- the gas-phase dissociation MoCl5(SMe) → MoCl5 + SMe: B2GP-PLYP-D3(BJ)//ωB97X-D3(BJ) (remark: not checked against measurements) BDE at 0 K 0.83 eV
- Si3Ge (P-4m2) with Ga on 12.5% of the Ge sites (1.5×10²¹ cm⁻³), ordered alloy, periodic array of neutral dopants, at the undoped r2SCAN lattice, no spin-orbit coupling: LAK on r2SCAN geometries (remark: not checked against measurements) calculated host E<sub>g</sub> without dopants 0.929 eV